DFT results

trigonal Rb3HCl2 (P-3m1) | r2SCAN (remark: doubtful) | hole effective mass (harmonic mean over directions) 7.224 m0
rhombohedral HfS2 (R-3m), 2D sheet, 1 monolayer | r2SCAN+rVV10 | hole effective mass (harmonic mean over directions) 0.266 m0
Sr2AsCl (R-3m) | LDA | hole effective mass (harmonic mean over directions) 0.516 m0 | shear modulus (VRH average) 22.29 GPa | aggregate Young's modulus Y (VRH) 55.65 GPa | elastic stiffness constant C11 73.59 GPa | elastic stiffness constant C12 23.03 GPa
monoclinic Rb2Li2PbO4 (C2/m) | EV93 | hole effective mass (harmonic mean over directions) 2.345 m0
orthorhombic CaHfBr6 (Pmma) | r2SCAN+D3(BJ) (remark: doubtful) | hole effective mass (harmonic mean over directions) 1.207 m0
Li2SiS3 (Cmc21) | TASK | hole effective mass (harmonic mean over directions) 1.262 m0
MgTiNi2Bi2 (I-42d) | r2SCAN | hole effective mass (harmonic mean over directions) 0.549 m0
monoclinic Sn2HfF8 (C2/m) | WC | hole effective mass (harmonic mean over directions) 1.028 m0
monoclinic WMoSSe3 (Pm), 2D sheet, N = 2 layers | r2SCAN+D3(BJ) | hole effective mass (harmonic mean over directions) 1.225 m0
triclinic ScSeS (P-1) | HISS (remark: doubtful) | hole effective mass (harmonic mean over directions) 0.645 m0
tetragonal FrCsKNbO4 (I-4) | vdW-DF-cx (remark: doubtful) | hole effective mass (harmonic mean over directions) 4.661 m0
monoclinic Sn3SiGe2N8 (Cm) | PBEsol | hole effective mass (harmonic mean over directions) 0.769 m0 | shear modulus (VRH average) 122.5 GPa | aggregate Young's modulus Y (VRH) 306.0 GPa | frequency of the highest optical mode at Γ in the computed cell 829.7 cm-1 | energy relative to the composition-weighted average of Sn3Ge3N8 and Sn3Si3N8 in their Imm2 forms -9.477 meV/atom | Poisson's ratio from the Hill-averaged bulk and shear moduli 0.249
tetragonal Zn2SiO4 (I-42m) | PBEsol | hole effective mass (harmonic mean over directions) 1.760 m0 | shear modulus (VRH average) 35.54 GPa | aggregate Young's modulus Y (VRH) 96.11 GPa | elastic stiffness constant C11 138.9 GPa | elastic stiffness constant C12 87.86 GPa
monoclinic Sc2CrF8 (C2/m) | PBEsol (remark: doubtful) | hole effective mass (harmonic mean over directions) 3.188 m0
In3GaAl2P6 (C222) | MS0 | hole effective mass (harmonic mean over directions) 0.271 m0
monoclinic YClBr2 (C2/m) | optPBE-vdW | hole effective mass (harmonic mean over directions) 1.465 m0
BaGaAlTe4 (P4/nbm) | rev-vdW-DF2 | hole effective mass (harmonic mean over directions) 0.640 m0
Al2TeSeS3 (Cm) | v2-sregTM | hole effective mass (harmonic mean over directions) 0.382 m0
Hf2ZrS3Se3 (P31m) | rVV10 | hole effective mass (harmonic mean over directions) 0.305 m0 | shear modulus (VRH average) 23.62 GPa | aggregate Young's modulus Y (VRH) 58.54 GPa | elastic stiffness constant C11 121.8 GPa | elastic stiffness constant C12 26.01 GPa
orthorhombic AgZn2AlSe4 (Fmm2) | r2SCAN+D3(BJ) | hole effective mass (harmonic mean over directions) 0.399 m0
monoclinic Cu2HgSiSSe3 (Cm) | LDA (remark: doubtful: the gap is so narrow that the bands may be inverted) | hole effective mass (harmonic mean over directions) 0.159 m0
trigonal Ba3AsPS8 (P3m1) | LDA (remark: doubtful) | hole effective mass (harmonic mean over directions) 0.614 m0
monoclinic Ga2AlP2Sb (Cm) | r2SCAN (remark: doubtful) | hole effective mass (harmonic mean over directions) 0.214 m0
trigonal RbGeVCl6 (P312) | r2SCAN (remark: doubtful) | hole effective mass (harmonic mean over directions) 3.787 m0
rhombohedral BaSrTi2O6 (R3m) | N12 (remark: doubtful) | hole effective mass (harmonic mean over directions) 1.445 m0
trigonal MgI2 (P3m1) | r2SCAN+D3(BJ) | hole effective mass (harmonic mean over directions) 0.767 m0
monoclinic Hf2Zr3S7Se3 (Cm), 2D sheet, N = 2 layers | rVV10 | hole effective mass (harmonic mean over directions) 0.230 m0
La2WN4 (Fddd) | r2SCAN+SOC (remark: doubtful) | hole effective mass (harmonic mean over directions) 1.370 m0
monoclinic HfTeSe4 (P2/m) | LDA (remark: doubtful) | hole effective mass (harmonic mean over directions) 0.238 m0
monoclinic Na2LaSbS4 (P2/m) | TASK | hole effective mass (harmonic mean over directions) 0.634 m0
SnGeZrF8 (Cm) | rev-vdW-DF2 | hole effective mass (harmonic mean over directions) 1.383 m0 | energy relative to the composition-weighted average of Ge2ZrF8 and Sn2ZrF8 in their C2/m forms -3.030 meV/atom
tetragonal RbMgBi (P4/nmm) | r2SCAN (remark: doubtful) | hole effective mass (harmonic mean over directions) 0.445 m0